First-principles data

Formula  Space group  System  Theory  Remark  Result
rutile TiO2 with 1 Bi for Ti and 1 Ta for Ti in 8 formula units  -  lowest arrangement found, stress-free, space group Cm, the ideal rutile cell's axes a ≤ b, single domain at 0 K and fixed strain  GGA-PBEsol  the same calculation in r2SCAN+rVV10 missed its lab check; the cell is polar, so this may be a frozen ferroelectric's response; undoped rutile TiO2 comes out much too soft  effective k value along c over ±1 MV/cm 76.8; dielectric polarization induced by a c-axis bias of 1 MV/cm of the stiffer polarity 6.42 μC/cm2; energy-storage density W at E = 1 MV/cm (E ∥ c, stiffer polarity) 3.16 J/cm³; dielectric polarization induced by a c-axis bias of 1 MV/cm of the softer polarity 7.00 μC/cm2; c-axis energy storage density (ESD) at 1 MV/cm for the softer polarity 3.55 J/cm³
cuprite Cu$_2$O  -  interstitial H atom  G0W0@r2SCAN + r2SCAN relaxation energies  spin-orbit coupling matters here, and is left out; the carriers probably lie mostly on the host's atoms; not converged with the cell's size; not checked against measurements  (0/+1) donor level above the valence band 0.37 eV
5-layer stack of MoS2 in AbA BcB AbA BcB CbC stacking  -  site order: bottom to top, uppercase = anion  rev-vdW-DF2 with spin-orbit coupling  not checked against measurements  change in average atomic-site electrostatic potential from layer 1 to layer 2 (numbered from the bottom up) -51.1 mV; change in average atomic-site electrostatic potential from layer 2 to layer 3 (numbered from the bottom up) 60.2 mV; change in average atomic-site electrostatic potential from layer 3 to layer 4 (numbered from the bottom up) -62.1 mV; change in average atomic-site electrostatic potential from layer 4 to layer 5 (numbered from the bottom up) -10.3 mV
amorphous ternary oxide containing indium and gallium in a mole ratio of 1 to 1  -  Ga atom (neighbours O at 1.81, 1.82, 1.87 and 1.93 Å; nearest metal Ga at 2.91 Å; 3.95 Å from the defect) at an O vacancy (charge +2; the missing O was bonded to 4 In; nearest metals In at 2.1 Å, In at 2.2 Å, In at 2.5 Å, In at 2.7 Å and Ga at 3.7 Å)  r²SCAN  not checked against measurements; a learned potential made the glass; without the cell's charged background, about 0.2 eV higher per unit of positive charge; with the core hole its sign may differ  Ga 1s binding energy shift in the initial-state approximation, relative to the Ga mean in the pristine film -0.05 eV; initial-state gallium 1s core-electron binding energy minus that of the same atom without the defect 0.34 eV
wurtzite GaN alloyed with Sc at 25% of the cation sites  -  (0001) epitaxial film, -2% biaxial strain, alloy modeled by one Ga$_{36}$Sc$_{12}$N$_{48}$ SQS  r2SCAN+rVV10  not checked against measurements  electromechanical coupling coefficient k_t² 2.8 %
H interstitial in 1:3:6 (In:Ga:Zn) amorphous In-Ga-Zn oxide  -  q = -1, H–Zn = 1.65 and 1.70 Å, nearest O at 2.32 Å from H  r²SCAN  a learned potential made the glass; this method's wavenumbers just missed their lab check  highest hydrogen mode frequency, harmonic 1446 1/cm; Q$_B$(H) -0.40 e
filled skutterudite Os$_4$LaP$_{12}$  Im$\bar{3}$, no. 204  DFT-r2SCAN optimised crystal structure  r²SCAN  -  Fermi velocity averaged over the Fermi surface 2.62 ×10⁵ m/s
step in which adsorbed CH$_3$N(C)CH$_2$CHCH$_2$ and adsorbed O react to give adsorbed CH$_3$N(C)CH$_2$CCH$_2$ and adsorbed OH on Ni(111)  -  -  harmonic transition-state theory on RPBE//rev-vdW-DF2  -  log10 of the forward rate coefficient in s⁻¹ per surface site at 200 °C, for unit coverages of the reactants -0.5; log10 of the forward rate coefficient in s⁻¹ per surface site at 300 °C, for unit coverages of the reactants 2.0; log10 of the forward rate coefficient in s⁻¹ per surface site at 400 °C, for unit coverages of the reactants 3.7; log10(k$_{rev}$/s⁻¹) at 300 °C, per site at unit coverages 4.7
isolated system of one neutral lithium atom and one neutral neon atom  -  lowest electronic state found, relative to the separated-atom limit  scalar-relativistic Hartree-Fock  not checked against measurements  interatomic potential at 0.6 Å 73.63 eV; interatomic potential at 0.7 Å 45.02 eV; interatomic potential at 0.8 Å 27.03 eV; interatomic potential at 0.9 Å 16.17 eV; interatomic potential at 1 Å 9.691 eV; interatomic potential at 1.1 Å 5.834 eV
Ti_Si at the (101) twin boundary in C54 TiSi$_2$  -  substituting for Si 2.1 Å from the boundary plane, one antisite atom per 0.80 nm², with a the shortest axis and c the longest  r²SCAN  not checked against measurements  segregation energy relative to a substitutional site in bulk TiSi$_2$ (negative = favorable segregation) -0.12 eV
orthorhombic PbMgCa  Pnma, no. 62  r2SCAN-relaxed structure, b < a < c  LAK + Boltzmann transport with a constant mean free path  not checked against measurements; its Fermi surface is small, so slight doping could change this greatly  Δρ$_⊥$/ρ$_0$ (orbital, averaged over three axes, Bλ = 100 T·nm) 3.2 %; Δρ$_⊥$/ρ$_0$ (orbital, averaged over three axes, Bλ = 1000 T·nm) 130 %; ordinary (orbital) longitudinal magnetoresistance averaged over three axes at a field–mean-free-path product of 100 T nm 0.68 %; ordinary (orbital) longitudinal magnetoresistance averaged over three axes at a field–mean-free-path product of 1000 T nm 13 %
reaction Ir(MeCp)(cod)* + H* → Ir(cod)* + MeCpH* on Ir(111)  -  MeCpH: 1-methylcyclopentadiene, cod: 1,5-cyclooctadiene  r2SCAN+rVV10//rev-vdW-DF2  this method puts whole depositions too far uphill  surface reaction energy ΔE, each adsorbate in its own cell -2.68 eV
OCH$_3$-functionalized α-cristobalite SiO$_2$(101) (4.9 groups nm⁻²)  -  reaction aniline → C6H6N(CH3)* + H* (in which the surface's O-C bond parts, with what it took from the surface in brackets), 1.63 nm² supercell  optB88-vdW//r2SCAN+rVV10  not checked against measurements; a product has no bond to the surface, and might desorb  ΔE$_r$ for forming the adsorbed products from the non-interacting reactants -1.12 eV
cubic GaAs  F$\bar{4}$3m, no. 216  Mg on Ga's site at the As core of the 90° Shockley partial, Burgers vector 1/6⟨112⟩, line along ⟨110⟩, glide plane (111), core structure: glide set, with the double-period reconstruction, one defect per 16.0 Å of line  HSE06 on r2SCAN geometries  the same calculation in r2SCAN missed its lab check in Si; includes the potential of a charged line, which depends on the cell  binding energy to the dislocation in charge state -1 (positive = attractive) 0.79 eV
gaseous Rh(Me-amd)2  -  name: bis(N,N'-dimethylacetamidinato)rhodium  B2GP-PLYP-D3(BJ)//ωB97X-D3(BJ)  not checked against measurements; a ground state's spin is unsure  adiabatic ionisation energy 6.07 eV
the gas-phase reaction Si(CH3)3(OC(CH3)(CHC(CH3)(O))) → Si(CH3)3(OH) + CH3C(O)CHCCH2  -  -  transition-state theory on CCSD(T)//PBE0-D3(BJ) with Lindemann falloff  the same calculation in ωB97M-V missed its lab check on main-group rates  log10(k/s⁻¹) at 300 °C and 100 Pa N$_2$ -15.6
tetragonal Rh$_2$LaGe$_2$  I4/mmm, no. 139  DFT-r2SCAN optimised crystal structure  PBEsol + Boltzmann transport with a constant mean free path  not checked against measurements  Δρ$_⊥$/ρ$_0$ (orbital, averaged over three axes, Bλ = 100 T·nm) 0.76 %; Δρ$_⊥$/ρ$_0$ (orbital, averaged over three axes, Bλ = 1000 T·nm) 25 %; ordinary (orbital) longitudinal magnetoresistance averaged over three axes at a field–mean-free-path product of 100 T nm 0.29 %; ordinary (orbital) longitudinal magnetoresistance averaged over three axes at a field–mean-free-path product of 1000 T nm 12 %
β-Si$_3$N$_4$  -  substitutional Al impurity at the Si site neighboring a substitutional C impurity at the Si site, spin-1/2 center with charge 0 and roughly C1 symmetry  HSE  -  combined contribution of all aluminum atoms to the net spin magnetisation 0.00 electrons; combined contribution of all carbon atoms to the net spin magnetisation 0.00 electrons; combined contribution of all nitrogen atoms to the net spin magnetisation 0.98 electrons; combined contribution of all silicon atoms to the net spin magnetisation 0.02 electrons
the gas-phase ion-pair formation e⁻ + SnH2(NMe2) → SnH2⁺ (as loosely held pieces) + NMe2⁻ + e⁻  -  -  r2SCAN-D4//ωB97X-D3(BJ)  not checked against measurements  thermochemical threshold at 0 K 9.04 eV
gas-phase reaction NbBr → Nb + Br  -  -  ωB97M-V//PBE0-D3(BJ)  not checked against measurements; spin-orbit coupling is treated only roughly  bond dissociation enthalpy at 298 K 365.7 kJ mol⁻¹; Gibbs free energy of reaction at 298 K and 1 bar 339 kJ mol⁻¹; Gibbs free energy of reaction at 500 K and 1 bar 320 kJ mol⁻¹; Gibbs free energy of reaction at 700 K and 1 bar 301 kJ mol⁻¹
reaction NH* + O* → OH* + N* on Si-terminated CoSi$_2$(111)  -  -  harmonic transition-state theory on optB88-vdW//rev-vdW-DF2  the same calculation in rev-vdW-DF2 missed its lab check on barriers; the surface itself rearranges  log10(k$_{rev}$/s⁻¹) at 300 °C, per site at unit coverages 11.3
gas-phase dissociative ionization e⁻ + Rh(allyl)(CO) → Rh(CO)⁺ + allyl + 2 e⁻  -  -  B2GP-PLYP-D3(BJ)//ωB97X-D3(BJ)  not checked against measurements  thermochemical threshold at 0 K 11.04 eV
amorphous InGaZnO_x (In/Ga/Zn molar ratio 2/1/2)  -  H atom (neighbours Ga at 1.57 Å (which has 3 O), In at 2.38 Å (5 O); nearest O at 2.50 and 2.77 Å) at an O vacancy holding two H (charge +2; as one H on metal and a hydroxyl; the missing O was bonded to 3 In and 1 Ga; nearest metals Ga at 1.8 Å, In at 2.3 Å, In at 2.5 Å, In at 2.5 Å and Ga at 3.6 Å)  LAK on r2SCAN geometries  such values missed their lab check, which had only other elements; a learned potential made the glass  NQCC C_Q for ²H 0.076 MHz; electric field gradient asymmetry parameter 0.03
amorphous InGaZnO4 of low density (5.24 g/cm³)  -  O atom (bonded to 4 In at 2.11 to 2.50 Å), defect-free, quenched sample 2  LAK on r2SCAN geometries  such values missed their lab check; a learned potential made the glass  ¹⁷O quadrupole coupling constant (C_Q) 2.88 MHz